First-principles data

According to r2SCAN+U, potassium ytterbium nickel oxide (KYb2NiO5) (space group No. 4) has a theoretical density of 7.74 g/cc and an E_compound − E_competing phases of 103 meV per atom.

According to r²SCAN, CeThO4 (space group P4/nmm) has a calculated V(dE_g/dV) of -3.67 eV, a hydrostatic pressure coefficient of Eg of 18.9 meV per GPa and a calculated direct-gap volume deformation potential aV of -3.60 eV.

According to r²SCAN, lithium manganese nitride (Li2MnN2) (space group No. 122) has a largest atomic magnetic moment of 1.97 Bohr magnetons, a saturation magnetisation μ_0M_s of 0.00 T and an abs((N_↑ − N_↓)/(N_↑ + N_↓)) at EF of 0.0 %.

According to r2SCAN+rVV10, thallium gold selenide (TlAu3Se2) (space group No. 11) has a formation enthalpy of -0.15 eV atom⁻¹.

At the rev-vdW-DF2 level, TlBiTeI2 (space group No. 11) shows an average volume per atom of 40.4 Å3/atom.

According to HSE, Mg3SiS4Br2 (space group Pnma) has a calculated band gap of 4.90 eV.

At the r2SCAN+U level, chromium molybdenum oxide (Cr3MoO8) (space group No. 12) shows a magnetic moment of 0.67 μ_B/atom.

According to r2SCAN+D4, S2O3Br3Cl (space group No. 2) has a theoretical density of 2.98 g/cc.